Calculated properties

crystal; space group; system; theory; remark; result
clean Co(0001); -; "bis(ethylcyclopentadienyl)ruthenium adsorbed on a full inhibitor layer of acetylacetone (enol) (bound by Hacac → C5H7O2* + ½ H2; 2.7 per nm²), slab cell with a surface area of 1.47 nm²"; rev-vdW-DF2//r2SCAN+rVV10; not checked against measurements; adsorption energy for molecular (undissociated) adsorption, negative if favourable -0.66 eV
wurtzite-structure GaN with 8.33% of its cation sites occupied by In; -; stress-free, one Ga₄₄In₄N₄₈ SQS, homogeneous ferroelectric reversal along the path through the layered-hexagonal nonpolar reference; r2SCAN+rVV10; -; "V/N_cation at the transition state 22.83 Å^3; axial ratio c/a at the transition state 1.422; calculated band gap (at the transition state) 1.69 eV"
the aqueous cleavage of the Hf-O bond of Hf(OH)3-OZr(OH)3 (a cluster model of doped or mixed HfO2) by HCl; -; 3 further explicit waters, etchant at 1 mol/L, its parts already together, a path on which the metal first binds the new group; ωB97M-V/SMD//B3LYP-D4; "this method missed its lab check; includes the metal's uptake of water; the metal may hold too few waters; forms with a further bridge, which can be much lower, were left out"; "G(reactant complex) − G(separated reactants) at 25 °C -112.2 kJ mol⁻¹; ΔG of TS1 for Hf-Cl bond formation at 25 °C with respect to the separate reactants -90.5 kJ mol⁻¹; ΔG of the intermediate vs. separated reactants (bond intact, new ligand other than H2O on the metal, 25 °C) -138.2 kJ mol⁻¹; free energy of the second transition state (Hf–O bond breaking) relative to the isolated reactants at 25 °C -56.2 kJ mol⁻¹; ΔGPC relative to isolated reactants (T = 25 °C) -101.8 kJ mol⁻¹"
stack of monoclinic HfO2(001) between TaC(001) electrodes; -; interface number 2; r²SCAN; "one small model of the interface; the same calculation in HSE06 failed its lab check on electron barriers"; EF − E_VBM of the oxide 3.90 eV
IrF adsorbed on the Ir(111) surface precovered with 2.9 × 10^14 I atoms/cm²; -; lateral cell area: 1.03 nm²; r2SCAN+rVV10//rev-vdW-DF2; the same calculation in rev-vdW-DF2 missed its lab check on clean surfaces; "formation energy relative to Ir(s), HF(g) and H₂(g) 0.71 eV; shift in adsorption energy vs. the clean surface (positive if weaker) 0.05 eV"
the gas-phase dissociative electron attachment e⁻ + Sn(SiH3) → Sn + SiH3⁻; -; -; r2SCAN-D4//ωB97X-D3(BJ); "not checked against measurements; an atom's spin-orbit lowering may be too small"; minimum energy thermochemically required for the reaction at 0 K 0.82 eV
amorphous Ga-Zn-O with Ga:Zn = 1:1; -; "Zn atom (bonded to 3 O; to 4 O without the defect; 2.77 Å from the defect) at an O vacancy (charge +2; the missing O was bonded to 2 Ga and 2 Zn; nearest metals Ga at 1.8 Å, Ga at 2.4 Å, Zn at 2.5 Å, Zn at 2.8 Å and Zn at 2.8 Å)"; r²SCAN; "not checked against measurements; a learned potential made the glass; includes a lasting rearrangement of the glass; without the cell's charged background, about 0.2 eV higher per unit of positive charge; with the core hole its sign may differ"; "Zn 1s binding energy shift without final-state effects, relative to the Zn average in the defect-free film 0.73 eV; initial-state contribution to the Zn 1s binding energy shift, referenced to the same atom with no defect present 0.38 eV"
amorphous Ga-Zn-O with Ga:Zn = 1:5; -; O atom (bonded to 1 Ga and 3 Zn at 1.89 to 2.06 Å), defect-free quenched configuration #2; r2SCAN with semicore states; "such values missed their lab check; a learned potential made the glass"; C_Q (e²qQ/h) of ¹⁷O 2.21 MHz
amorphous AlN; -; reaction Al-N + HF → Al-F + H-N of one molecule with one Al-N bond, at one 1.86 Å bond picked as typical, with the attacked Al bonded to 4 N, and the leaving N to 4 Al at angles of 84°, 112° and 136° to the bond; PBE0-D3(BJ) on r2SCAN+rVV10 geometries; a learned potential made the glass; calculated gamma-point energy gap of the simulation cell before exposure to the molecule 4.45 eV
N–Sr pair (neutral atoms, isolated); -; lowest-energy electronic solution found, vs. two non-interacting atoms; scalar-relativistic Hartree-Fock; not checked against measurements; "interatomic potential at 0.15 Å 8893.6 eV; interatomic potential at 0.2 Å 5176.8 eV; interatomic potential at 0.25 Å 3360.4 eV; interatomic potential at 0.3 Å 2242.0 eV; interatomic potential at 0.35 Å 1535.0 eV; interatomic potential at 0.4 Å 1082.8 eV"
non-crystalline SiO₂ with 4.1 surface OH groups per square nanometer; -; "reaction [C2H2N3]* + Hf(NMe2)4 → NMe2* + [C2H2N3]Hf(NMe2)3 (Hf(NMe2)4 = tetrakis(dimethylamido)hafnium) at a full inhibitor layer of 1,2,4-triazole (bound by triazole + OH* → C2H2N3* + H2O; 3.4 per nm²), less one molecule per cell,, 1.45 nm² supercell, gas pressure 10 Pa"; transition-state theory on ωB97M-V//r2SCAN+rVV10; "not checked against measurements; one patch of a glass that a learned potential made; the slab has a lower form; with estimated vibrations"; log10[k(250 °C)/s⁻¹] for the adsorbed precursor state reacting 9.7
SiH4 adsorbed on bare Si(100), with buckled dimers (p(2×2)); -; coverage 0.85 per nm², intact; ωB97M-V//r2SCAN+rVV10; "the same calculation in r2SCAN+rVV10 missed its lab check; at best metastable, as a reacted form is lower in r2SCAN+rVV10"; adsorption energy E_ads (negative = exothermic) -0.52 eV
Co(CH₂CHCH)(CO)₃ on the Si-terminated (111) surface of CoSi₂; -; -; optB88-vdW//rev-vdW-DF2; the same calculation in rev-vdW-DF2 missed its lab check; formation energy (reference phases: Co(s), CH₄(g), H₂O(g), H₂(g)) 7.44 eV
2H-MoS₂; -; gallium incorporated on the molybdenum sublattice (GaMo), chemical potentials referenced to the elemental phases; rev-vdW-DF2 with HSE06 band edges; not checked against measurements; "formation energy with the Fermi level at midgap 4.44 eV; favoured charge state with the Fermi energy at the middle of the band gap -1 e"
bixbyite In2O3; Ia-3; F on O's site, charge +1, C1 symmetry; RPBE at r2SCAN's lattice; -; mean separation of the defect's fluorine atom from 2 neighbouring indium atoms 2.263 Å
atomic H adsorbed on Al/Ni-terminated NiAl(110) precovered with 8.5 CH3 per nm²; -; lateral cell area: 0.94 nm²; rev-vdW-DF2; this method missed its lab check on clean surfaces; "formation energy relative to H₂(g) -0.20 eV; shift in adsorption energy vs. the clean surface (positive if weaker) 0.11 eV"
self-trapped holes (a peroxide at charge +2) in amorphous In-Ga-Zn oxide (In:Ga:Zn = 10:1:1); -; -; HISS; "a learned potential made the glass; not checked against measurements, and a related check on crystals missed"; "standard deviation among valence-band-edge sites of the +2/0 charge-state transition level 0.13 eV; standard deviation of the (+2/0) charge transition level above the VBM, across sites at the top of the valence band 0.08 eV"
an O vacancy with added N near the interface of amorphous SiO2 on amorphous InGaZnO4 (model 2); -; 2.3 Å into the amorphous InGaZnO4 from interface 1; r²SCAN; "one site in one model; shallow levels aren't counted; includes a wider rearrangement of the stack"; "q(EF = E_VBM), a-InGaZnO₄ 2 e; q(EF = E_CBM), a-InGaZnO₄ -1 e"
GaAs (F-43m) with Ge on 6.25% of the Ga sites (1.4×10²¹ cm⁻³); -; periodic array of neutral dopants, at the undoped r2SCAN lattice, no spin-orbit coupling; TASK on r2SCAN geometries; the same calculation in HSE06 missed its lab check; calculated doped-minus-undoped band gap difference using the host-like band edges -0.270 eV
4H-SiC; P6₃mc, #186; sulfur incorporated on the silicon sublattice (SSi), at the k site of the Si sublattice, magnetization 0 μB (charge state 0) and 1 μB (charge state -1), metastable geometry in charge state 0; HSE; "from an extrapolated curve; such barriers missed their lab check, and real ones can be far lower"; "classical activation energy for electron capture at charge 0, from the CC diagram 0.02 eV; Eb (Marcus), electron capture, q = 0 0.03 eV"
Lu2Pd2In; P4/mbm; r2SCAN structure; r2SCAN + SOC + Boltzmann transport with a constant relaxation time; the same calculation in r2SCAN missed its lab check on Hall coefficients for a constant mean free path; "ordinary Hall coefficient R0 at 295 K in a weak field parallel to a (negative for electron-like carriers) -1.65 ×10⁻¹⁰ m³/C; ordinary Hall resistivity per unit field ρH/B at 295 K for weak B along c (negative for electron-like conduction) -8.24 ×10⁻¹⁰ m³/C; direction-averaged initial slope dρ_H/dB of the ordinary Hall resistivity at 295 K (negative if electron-like) -3.85 ×10⁻¹⁰ m³/C"
cleavage of the Zn–O bond of the Zn(OH)(H₂O)₂–OIn(OH)₂(H₂O) cluster by HCl in aqueous solution (model of In, Ga, Zn or Sn oxide, e.g. IGZO or ITO); -; explicit solvation by 3 extra waters, 1 molar etchant in preassociated form, bond from metal to entering group formed first; r2SCAN-D4/SMD//B3LYP-D4; "this method missed its lab check; includes the metal's uptake of water; the metal may hold too few waters; forms with a further bridge, which can be much lower, were left out"; "G(reactant complex) − G(separated reactants) at 25 °C -55.5 kJ mol⁻¹; ΔG of TS1 for Zn-Cl bond formation at 25 °C with respect to the separate reactants -47.7 kJ mol⁻¹; ΔG of the intermediate vs. separated reactants (bond intact, new ligand other than H2O on the metal, 25 °C) -77.9 kJ mol⁻¹; free energy of the second transition state (Zn–O bond breaking) relative to the isolated reactants at 25 °C -50.3 kJ mol⁻¹; ΔGPC relative to isolated reactants (T = 25 °C) -73.2 kJ mol⁻¹"
gaseous BMe2(OiPr); -; name: isopropoxydimethylborane; binary-encounter-Bethe (BEB) theory on Hartree-Fock orbitals with an ωB97M-V threshold; not checked against measurements; "electron-impact total ionization cross section (TICS) at 12 eV 0.204 Å²; electron-impact total ionization cross section (TICS) at 15 eV 1.14 Å²; electron-impact total ionization cross section (TICS) at 20 eV 4.77 Å²; electron-impact total ionization cross section (TICS) at 30 eV 10.4 Å²; electron-impact total ionization cross section (TICS) at 50 eV 15.4 Å²; electron-impact total ionization cross section (TICS) at 70 eV 16.6 Å²"
atomic P overlayer on the Al-terminated (001) plane of theta-phase CuAl₂; -; lateral cell area: 1.46 nm²; rev-vdW-DF2; the surface itself rearranges; "work function at a coverage of 8.2 per nm² 5.33 eV; mean Bader partial charge summed over each adsorbate, at 8.2 adsorbates per square nanometer -1.48 e"
water-solvated [VO(OH)₂(H₂O)₂] complex; -; trigonal bipyramidal, doublet; B3LYP-D4/C-PCM with no outer waters; -; "V–oxo bond length 1.614 Å; r(V-OH) 1.878 Å; V–O(H2O) bond length 2.105 Å"
the gas-phase dissociation CHF2CF2 → CHF2CF + F; -; parent molecule: 1,1,2,2-tetrafluoroethyl radical; CCSD(T)//ωB97X-D3(BJ); not checked against measurements; BDE(0 K) 4.70 eV
reaction Al(C₂H₅)₃I* + ScI₂* → Al(C₂H₅)₂I* + Sc(C₂H₅)I₂* on the Al/Sc-terminated Al₃Sc(111) surface; -; -; harmonic transition-state theory on r2SCAN+rVV10//rev-vdW-DF2; "the same calculation in rev-vdW-DF2 missed its lab check on barriers; the saddle is only one stage's, and another may be higher; DFT didn't follow the whole path"; "log10 of the forward rate constant in s⁻¹ at 200 °C, per site at unit coverages 7.8; log10 of the forward rate constant in s⁻¹ at 300 °C, per site at unit coverages 8.7; log10 of the forward rate constant in s⁻¹ at 400 °C, per site at unit coverages 9.2"
reaction MoH2Cp2* + H* → MoH2(Cp)* + CpH* on Mo(110) precovered with 11.4 H per nm²; -; lateral cell area: 1.75 nm²; harmonic transition-state theory on rev-vdW-DF2; "this method missed its lab check on clean surfaces' barriers; an adsorbed state may be short-lived; the barrier may be far too high, as the path may not begin at the reactant's lowest pose; the barrier may be too low, as DFT didn't follow the whole path; DFT didn't follow the whole path; may be too fast, as any rise to the separated fragments isn't counted"; "log10 of the forward rate constant in s⁻¹ at 200 °C, per site at unit coverages -5.5; log10 of the forward rate constant in s⁻¹ at 300 °C, per site at unit coverages -2.2; log10 of the forward rate constant in s⁻¹ at 400 °C, per site at unit coverages 0.1"
vdW heterobilayer with MoSe₂ as the bottom layer and H-WSTe as the top layer (Te-W-S, Te at the interface) in AbA CbC registry; -; stacking written from the bottom layer up, anion sites capitalized, lattice mismatch fully accommodated by strain; optB86b-vdW; not checked against measurements; "electrostatic potential step Δφ across the slab (vacuum above minus below) -1224.6 mV; in-plane rigid-layer mode frequency 8.4 cm-1; interlayer breathing mode of rigid layers 24.8 cm-1"
O segregant at the Σ3 (112)[1-10] STGB in bcc W; -; 1 solute atom per 0.74 nm²; GGA-PBEsol; only its sign in r2SCAN was checked against measurements; effect of solute on work of separation, per solute atom, Rice-Wang (positive = cohesion-enhancing, negative = embrittling), ground-state solute site on either fracture surface -3.54 eV
reaction GeFBr(g) → GeBr(g) + F(g); -; -; PBE0-D3(BJ)//ωB97X-D3(BJ); not checked against measurements; BDE(0 K) 5.24 eV
Cu–Kr pair (neutral atoms, isolated); -; head-on approach along the lowest potential curve found, at the stated c.m. energy; scalar-relativistic ωB97M-V; not checked against measurements; "closest-approach distance at 1 eV 2.059 Å; closest-approach distance at 3 eV 1.810 Å; closest-approach distance at 10 eV 1.541 Å; closest-approach distance at 30 eV 1.291 Å; closest-approach distance at 100 eV 1.021 Å; closest-approach distance at 300 eV 0.804 Å"